Computed values

Crystal & Symmetry & System & Functional & Remark & Electron effective mass [electron masses] & lab value \\
\hline
LiI & Fm-3m & +0.75% biaxial strain in the (001) plane & DFT-PBE & doubtful: the result may owe much to the strain of another method's geometry & 0.57 & - \\
ScAlN$_{2}$ & No. 115 & biaxially strained by -0.75% in the (100) plane & DFT-PBEsol & - & 0.60 & - \\
Li2O & Fm-3m & +1% biaxial strain in the (001) plane & DFT-PBE & - & 0.61 & - \\
B$_{2}$SbP & No. 115 & - & DFT-PBEsol & - & 0.30 & - \\
half-Heusler TiCoSb & - & - & DFT-r2SCAN & - & 2.02 & - \\
rhombohedral BaTiO$_{3}$ & - & +3% [0001] uniaxial strain & DFT (LDA) & - & 1.00 & BaTiO3 (P4mm): electron mass 6.5 m_e (n-type) \\
Na$_{3}$AgBr$_{4}$ & No. 221 & - & DFT-PBEsol & - & 0.25 & - \\
SrAlGeH & No. 156 & biaxially strained by +1% in the (0001) plane & DFT-PBEsol & - & 0.22 & - \\
ZnTe & F-43m & -0.5% biaxial strain in the (110) plane & DFT-PBEsol & - & 0.09 & unstrained ZnTe (F-43m): electron mass 0.12 m_e (weighted average over directions) \\
NaNbO$_{3}$ & No. 161 & - & DFT-PBEsol & doubtful & 0.83 & - \\
beta-cristobalite SiO2 & I-42d & +2% uniaxial strain along [001], other dimensions held & WC & - & 0.56 & SiO2 (amorphous): electron mass 0.5 m_e (film, tunnelling effective mass, thermally grown thin oxide, Fowler-Nordheim tunnelling) \\
YScGa$_{2}$N$_{4}$ & No. 99 & in the unit cell of YScIn$_{2}$N$_{4}$ & DFT-PBEsol & doubtful: the gap is so narrow that the bands may be inverted & 0.11 & - \\
rock-salt MgSe & - & - & DFT-PBEsol & - & 0.28 & - \\
BN & No. 187 & -4.5% biaxial strain in (0001), no Poisson relaxation & DFT-r2SCAN & - & 0.69 & - \\
MgZnO2 & P-4m2 & +2% biaxial strain in the (100) plane & SCAN & - & 0.28 & - \\
ScAgSe$_{2}$ & No. 164 & +1.5% biaxial strain in (0001), no Poisson relaxation & GLLB-SC & - & 0.84 & - \\
AlBPSb & No. 156 & - & DFT-r2SCAN & - & 0.27 & - \\
GaAl$_{2}$P$_{3}$ & No. 119 & - & DFT-PBEsol & doubtful & 0.33 & - \\
MgAl2O4 spinel & Fd-3m & -4.5% biaxial strain in the (001) plane & DFT-PBEsol & - & 0.38 & - \\
HfSiC2 & R3m & +2% uniaxial strain along [0001] & DFT-r2SCAN & doubtful & 0.63 & - \\
3C-SiC & - & biaxially strained by -1.2% in the (001) plane & DFT (LDA) & - & 0.29 & unstrained SiC (zincblende, F-43m): electron mass 0.31 m_e \\
AlGaN$_{2}$ & No. 166 & in the unit cell of ScGaN$_{2}$ & LAK & - & 0.30 & - \\
CsRb$_{2}$I$_{3}$ & No. 164 & - & DFT-PBEsol & - & 0.28 & - \\
C & No. 227 & biaxially strained by +1% in the (001) plane & DFT-PBEsol & - & 0.40 & unstrained C (diamond, Fd-3m): electron mass 0.386 m_e (single crystal, conductivity, time-resolved cyclotron resonance) \\
BeZnSeTe & P3m1 & - & DFT (LDA) & - & 0.15 & - \\
TiSiC$_{2}$ & No. 115 & - & DFT-PBEsol & doubtful: the gap is so narrow that the bands may be inverted & 0.44 & - \\
2H-AlP & - & - & AM05 & - & 0.32 & - \\
NaInO$_{2}$ & No. 166 & - & TPSS & - & 0.25 & - \\
Mg$_{2}$SiO$_{4}$ & No. 227 & - & DFT-PBE & - & 0.37 & - \\
wurtzite ZnO & - & biaxially strained by +0.75% in the (0001) plane & DFT-PBEsol & - & 0.14 & unstrained ZnO (wurtzite, P63mc): electron mass 0.275 m_e (6 K, cyclotron resonance) \\
MgZnTe$_{2}$ & No. 115 & biaxially strained by +1% in the (001) plane & PBE+D3 & - & 0.12 & - \\
antifluorite Rb$_{2}$Se & - & - & WC & - & 0.32 & - \\